compound & system & method & remark & result \\
\hline
clean InAs(111)B-2×2 & reaction In(CH3)3(g) → In(CH3)2* + CH3* (dissociative adsorption) at two atoms of one trimer (bare As and bare As), 1.92 nm² cell & r2SCAN+rVV10 & other bonds change too & change in zero-point energy from the separated reactants to the product 0.10 eV \\
(100) ScF$_3$ at the fivefold site & ligand transfer F* + HCOOH → HCOO* + HF, which hands HCOO to a top Sc atom (originally bonded to 5 F), 1.62 nm² supercell & r2SCAN+rVV10 & the product has a lower form & ZPVE correction to ΔE$_{rxn}$ (separated products relative to separated reactants) -0.05 eV \\
(101) surface of α-cristobalite SiO$_2$ with 4.9 Q³ silanols per nm² & reaction O-AlBr2* + NH3 → O-AlBr(NH2)* + HBr (co-reactant's ligand exchange; following O-H* + AlBr3 → O-AlBr2* + HBr; the grafted Al is bonded to one O and one OH of the surface), cell area 1.63 nm² & r2SCAN+rVV10 & other bonds change too & ZPE contribution to ΔE$_{rxn}$ (separated products relative to separated reactants) 0.01 eV \\
amorphous La2Si2O7 & reaction Si-O + CH3OH → Si-OCH3 + H-O of one molecule with one Si-O bond, at one 1.64 Å bond picked as typical, with the attacked Si bonded to 4 O, and the leaving O to 1 Si and 2 La at angles of 95° and 118° to the bond & r2SCAN+rVV10 & a learned potential made the glass; other bonds change too; the molecule splits at another bond first & ZPVE contribution to the reaction energy ΔE$_r$ (w.r.t. the gas-phase reactant and guest-free glass) 0.15 eV \\
glassy Zr$_2$Al$_2$O$_7$ & reaction Zr-O + HCl → Zr-Cl + H-O of one molecule with one Zr-O bond, single 2.17 Å Zr–O bond, a low-TS, low-product choice, attacked Zr linked to 7 O, leaving O linked to 1 Al and 2 Zr at angles of 99° and 138° to the bond & r2SCAN+rVV10 & a learned potential made the glass; other bonds change too; the molecule falls apart with no barrier; the attacked bond doesn't fully break & ZPVE contribution to the reaction energy ΔE$_r$ (w.r.t. the gas-phase reactant and guest-free glass) 0.17 eV \\
hydrogen-terminated silicon (110) with one Si-H bond per top-layer atom & etch step (*Si)Si(OH)3 + H2O(g) → *SiH + Si(OH)4(g) (H2O breaking the last Si-Si back bond; once the site has reacted with 2 H2O), cell area 1.25 nm² & r2SCAN+rVV10 & may include the relief of strain in an etched pit & ΔE$_{ZPE}$ (separated reactants → separated products) -0.01 eV \\
glassy HfAl$_2$O$_5$ & reaction Hf-O + NH3 → Hf-NH2 + H-O of one molecule with one Hf-O bond, at one representative 2.07 Å Hf–O bond, attacked Hf coordinated by 7 O, leaving O by 1 Al and 2 Hf at 109° and 114° to that bond & r2SCAN+rVV10 & a learned potential made the glass; other bonds change too; the molecule splits at another bond first; the attacked bond doesn't fully break & ZPVE contribution to the reaction energy ΔE$_r$ (w.r.t. the gas-phase reactant and guest-free glass) 0.11 eV \\
(001) facet of SnF$_4$ & ligand transfer F* + BCl3 → Cl* + BFCl2, which hands Cl to a top Sn atom (originally bonded to 6 F; already with 1 Cl in place of as many F), 1.65 nm² supercell & r2SCAN+rVV10 & the product has a lower form & ZPVE correction to ΔE$_{rxn}$ (separated products relative to separated reactants) 0.02 eV \\
Cl-terminated m-HfO$_2$($\bar{1}$11) (9.2 Cl nm⁻²) & ligand transfer Cl* + Si(CH3)3(NMe2) → NMe2* + SiCl(CH3)3, which hands NMe2 to a top Hf atom (originally bonded to 4 O and 3 Cl), 1.31 nm² supercell & r2SCAN+rVV10 & a far lower form of the product probably exists; includes the strain of a crowded layer; the product has a lower form & ZPVE correction to ΔE$_{rxn}$ (separated products relative to separated reactants) -0.01 eV \\
glassy MgSiO$_3$ & reaction Mg-O + HCl → Mg-Cl + H-O of one molecule with one Mg-O bond, at one representative 1.92 Å Mg–O bond, attacked Mg coordinated by 6 O, leaving O by 1 Si and 2 Mg at 127° and 128° to that bond & r2SCAN+rVV10 & a learned potential made the glass; other bonds change too; the molecule falls apart with no barrier; includes a lasting rearrangement of the glass & ZPVE contribution to the reaction energy ΔE$_r$ (w.r.t. the gas-phase reactant and guest-free glass) 0.15 eV \\
RuAl(110) with 1.0 Cl per square nanometre adsorbed on its terrace & etch step *RuCl3 + *Cl → RuCl4(g) (the Ru is an adatom, and takes Cl from the terrace), 1.00 nm² supercell & r2SCAN+rVV10 & a structure isn't fully relaxed; r2SCAN+rVV10's magnetism here may be an artefact; the open-shell product is less sure & ΔZPE for the step to the separated products -0.05 eV \\
Si0.5Ge0.5(100)-(2×1), with one F on each dimer atom & etch step H(g) → H (on the site's neighbour Si), with the surface's Si-Si parted (the first reaction of H• near the Si-Si back bond of (*Ge)(*GeF)(*Si)SiF), near the site: one Si that starts bonded to Si at 2.35, Si at 2.36, Si at 2.37 and Ge at 2.40 Å, 1.22 nm² cell & r2SCAN+rVV10 & one random arrangement of the alloy & ΔZPE_rxn (separated reactants → product) 0.18 eV \\
amorphous Si$_3$N$_4$ surface with 4.3 F/nm² and 4.3 NH/nm² & etch step (*N)2(*NH)SiF + HF(g) → (*N)2SiF2···*NH2 (HF adding across the Si-N back bond (to *NH)), the Si of the starting SiFN₃ unit, with bonds of 1.59 Å to F and 1.69, 1.80, 1.84 Å to N, 1.16 nm² cell & r2SCAN+rVV10 & its edge-sharing tetrahedra may be unusually reactive; one patch of a glass that a learned potential made; one site of one small amorphous model; other bonds change too; the surface is metastable, as it has a lower form & ΔZPE_rxn (separated reactants → product) 0.15 eV \\
H-covered Ge(001)-2×1 & reaction GeCl4(g) + H* → GeCl3* + HCl(g) (exchange with a surface group; the two bonds swap partners) at a surface Ge atom, 2.56 nm² cell & r2SCAN+rVV10 & - & ZPE(separated products) − ZPE(separated reactants) -0.04 eV \\
clean AlN(0001) (2×2) Al-adatom surface & reaction PH3(g) → PH2* + H* (dissociative adsorption; PH2 goes to the Al rest atom and H to the Al adatom) at an adatom and the nearest rest atom (bare Al and bare Al), cell area 1.00 nm² & r2SCAN+rVV10 & one fragment hasn't reached its own site; other bonds change too & ZPE contribution to the product energy relative to the separated reactants 0.06 eV \\
MgF2(110) & ligand transfer F* + AlCl(CH3)2 → CH3* + AlFCl(CH3), which hands CH3 to a top Mg atom (originally bonded to 5 F), 1.58 nm² cell & r2SCAN+rVV10 & the product has a lower form & ZPVE correction to ΔE$_{rxn}$ (separated products relative to separated reactants) -0.03 eV \\